rhombohedral HfNb₄MoN₆ (R3) by HSE06 → density of states within about 0.4 eV of the Fermi level 0.127 states/eV per atom
tetragonal PtPb₂ (I4/mcm) by r2SCAN+rVV10 → density of states within about 0.4 eV of the Fermi level 0.462 states/eV per atom
orthorhombic SrCu₂O₃ (Cmmm) by r2SCAN → density of states within about 0.4 eV of the Fermi level 0.296 states/eV per atom
NiAs-type SnCu, palladium-on-tin substitution, doped with 12.5% palladium by vdW-DF-C09 → density of states within about 0.4 eV of the Fermi level 0.365 states/eV per atom
hexagonal CrSnO₂ (P6₃/mmc), aluminum-on-chromium substitution, 1 in every 8 substituted by r2SCAN → density of states within about 0.4 eV of the Fermi level 0.123 states/eV per atom, spin polarisation near the Fermi level 7.47 %, net spin moment of the cell 20.68 μB, largest spin moment on one atom 2.624 μB
tetragonal Zr₂Nb₂Pd (I4/mmm), neutral zirconium-site vacancy, simulation box of 25 atoms by r2SCAN → density of states within about 0.4 eV of the Fermi level 0.901 states/eV per atom
trigonal Y₃Ag₂Al (P-3m1), neutral antisite yttrium on the aluminum sublattice, simulation box of 36 atoms by r2SCAN → density of states within about 0.4 eV of the Fermi level 0.816 states/eV per atom
monoclinic TiNiSi₄ (C2/m), neutral nickel-site vacancy, simulation box of 36 atoms by BEEF-vdW → density of states within about 0.4 eV of the Fermi level 0.386 states/eV per atom
Sr3Mg2In9 (C2/m), Ag substituting for In (8-fold site), 1 in 18 by PBEsol → density of states within about 0.4 eV of the Fermi level 0.357 states/eV per atom
orthorhombic SrFeGa₄ (Pmma) by HSE03 → density of states within about 0.4 eV of the Fermi level 0.331 states/eV per atom, spin polarisation near the Fermi level -23.73 %, largest spin moment on one atom 2.560 μB
tetragonal CoAgAl₂ (I-4m2), nickel-on-cobalt substitution, 1 in every 9 substituted by r2SCAN → density of states within about 0.4 eV of the Fermi level 0.396 states/eV per atom
trigonal Y₂Rh₃PdIn₂ (P3m1), neutral antisite palladium on the yttrium sublattice (next to 6 In, 1 Pd and 7 Rh), simulation box of 32 atoms by PBEsol → density of states within about 0.4 eV of the Fermi level 0.678 states/eV per atom
trigonal Pt₃ZrTeSe₇ (P3m1) by r2SCAN+D3(BJ) → density of states within about 0.4 eV of the Fermi level 0.213 states/eV per atom
orthorhombic SrLaTi₂O₆ (Pmn2₁), neutral antisite strontium on the lanthanum sublattice, simulation box of 40 atoms by r2SCAN → density of states within about 0.4 eV of the Fermi level 0.248 states/eV per atom
TaCo (P63/mmc), neutral Co-on-Ta antisite (16-fold site), 36-atom cell by PBEsol → density of states within about 0.4 eV of the Fermi level 1.138 states/eV per atom
tetragonal BaV₂P₂ (I4/mmm), chromium-on-vanadium substitution, 1 in every 10 substituted by r2SCAN → density of states within about 0.4 eV of the Fermi level 0.638 states/eV per atom